Calculated properties

According to r2SCAN-L, the neutral Ge vacancy in HfCoGe (P4/nmm) (24-atom cell) has an average DOS within approximately ±0.4 eV of the Fermi level of 0.670 states/eV per atom.